First-principles data

Calculations on a C atom (in C2H6In; bonded to 3 H and In; one of 2 alike) of the adsorbed product of the step Ge-H* + InMe3 → Ge-InMe2* + CH4 on Ge(100)-(2×1):H with H–Ge–Ge–H dimers (coverage 0.78 per nm²) with r²SCAN ΔSCF on r²SCAN+rVV10 geometries (remark: its lab check passed, but had no case like this; the product may have lower forms) yield a C 1s BE (vs. E$_{vac}$ of the adsorbate-free surface, one-point calibration to experiment) of 288.24 eV.

Calculations on Ru self-diffusion along the coincidence interface of Ru(0001) with Ti-terminated TiN(111) (matched at 16:13 surface cells, rotated by 13.9°, TiN strained by 0.3% and 0.3%) with DFT (r2SCAN) (remark: this method missed its lab check; an idealized interface) yield an activation energy for diffusion along [2$\bar{1}$$\bar{1}$0] (including any defect formation energy) of 3.94 eV, an activation energy for diffusion along [01$\bar{1}$0] (including any defect formation energy) of 3.94 eV and a change in diffusion activation energy from bulk to boundary (direction of lowest activation energy) of -1.33 eV.

With r²SCAN+rVV10, we obtain for an M-phase (P21/c) HfO$_2$ (110) film with 8 layers of metal ions and vacuum on both sides (with 3 HCl taken up on each face per 38 Å² cell) (remark: not checked against measurements) a surface stress ⊥ 5.25 Å cell edge (+ tensile, − compressive) of -2.44 N/m.

With RPBE//rev-vdW-DF2, we obtain for the reaction Si3H8* → SiH3SiHSiH3* + H* on Si-terminated C54-TiSi2(111) precovered with 3.9 (Cp) per nm² (1.82 nm² cell) (remark: the layer has a lower arrangement that the search missed; the surface itself rearranges; the layer rearranges into a higher form than its reference, and a lower one may exist; the barrier may be too low, as DFT didn't follow the whole path) a transition-state level on the energy profile, with the gas-phase reactant as zero of 2.95 eV.

Calculations on a P atom (in C4H10O3P; bonded to 3 O and C) of reacted BuPO3H2 (split into C4H10O3P (on Mo) and H (on O)) on 0.5 ML O(3-fold hollow)/Mo(110)-(2×1) (coverage 0.55 per nm²) with r²SCAN ΔSCF on r²SCAN+rVV10 geometries (remark: its lab check passed, but had no case like this; other products may be lower) yield a P 2p3/2 binding energy (referenced to the Fermi level, calibrated to one measured line) of 133.57 eV.

With DFT (r2SCAN), we obtain for fluorine replacing arsenic in InAl$_3$As$_4$ (space group P$\bar{4}$3m, cubic) (an ordered alloy) a Q$_{Bader}$(F), q = +2 of -0.97 e, a Q$_{Bader}$(F), q = 0 of -1.00 e, a Q$_{Bader}$(F), q = -1 of -1.01 e and a Q$_{Bader}$(F), q = -2 of -0.95 e.

With PBEsol at r²SCAN's lattice, we obtain for a complex of aluminum replacing silicon and fluorine replacing oxygen in HfSiO$_4$ (hafnium(IV) silicate) (space group I4$_1$/amd, tetragonal) (charge 0, Cs symmetry, local vibrational mode: the only one, in a phonon gap) (remark: its lab check passed, but had no case like this; may lie within the host's longitudinal optical band) a mode frequency (harmonic) of 567 cm⁻¹.

With r²SCAN with HSE06 band edges, we obtain for rhenium replacing zinc in ZnSe (zinc monoselenide) (with chemical potentials relative to the elements of 0 eV for Re and 0 eV for Zn) (remark: an unsure finite-size correction; not checked against measurements) an E$_{form}$ at the VBM (q = +3) of 2.47 eV.